Simulation summary

Ac₂Au(112) surface (Pnma, No. 62) was studied in r²SCAN, where its surface energy equals 0.74 J/m2.